Computed values

| compound | space group | method | lightness (L*) | CIELAB a* | b* value | C* |
|---|---|---|---|---|---|---|
| GePdSn | #216 | r2SCAN | 83 | -4 | 2 | 4 |
| Sc2Pt4SnSi | Amm2 | r2SCAN | 75 | -2 | 3 | 3 |
| FeNi2Zn | #139 | r2SCAN | 83 | -1 | -1 | 2 |
| InSc2Zn5 | #63 | r2SCAN | 76 | 6 | 8 | 10 |
| PdRh3Sn4Sr2 | #115 | r2SCAN | 79 | 1 | 13 | 13 |
| Al3Zn4 | #12 | r2SCAN | 94 | 0.00 | -1 | 1 |
| Ga3Ge2PtSc3 | #189 | r2SCAN | 77 | -1 | -2 | 2 |
| AgIrS3Sn | #63 | r2SCAN | 69 | -5 | 3 | 6 |
| IrNi2Sr2 | #15 | r2SCAN | 74 | 2 | 0.00 | 2 |
| ZrTi3Pd2 | P4mm | r2SCAN | 84 | 0.00 | 3 | 3 |
| Ag4Ga5Zn2 | #12 | r2SCAN | 92 | 0.00 | 1 | 1 |
| IrP6Rh | #12 | r2SCAN | 70 | -1 | -4 | 4 |
| Ag4Al3Zn2 | #12 | r2SCAN | 87 | 0.00 | -1 | 1 |
| Cu4Sn12Sr | #204 | r2SCAN | 89 | 0.00 | 3 | 3 |
| HfLa2Pt2Sc | #72 | r2SCAN | 78 | -3 | 7 | 8 |
| RuTi2V3 | #166 | r2SCAN | 83 | 5 | 4 | 6 |
| Ac4RhPtBr2 | P2/m | r²SCAN+rVV10 | 64 | 8 | 4 | 9 |
| Ag3SnTe3 | #148 | r²SCAN+rVV10 | 74 | -3 | 0.00 | 3 |
| La2Pt2ScZr | #72 | r2SCAN | 78 | -3 | 7 | 8 |
| Pd16S7 | #217 | r2SCAN | 73 | -2 | 7 | 8 |
| Al4Ca3Pd4 | #217 | r2SCAN | 83 | -1 | 11 | 11 |
| AsLu4S3 | #139 | r2SCAN | 69 | 29 | 47 | 56 |
| CuGaTe3Ti | #11 | r²SCAN+rVV10 | 75 | 1 | 5 | 5 |
| LaTcNiSi2 | I-4m2 | r2SCAN | 73 | 6 | 5 | 8 |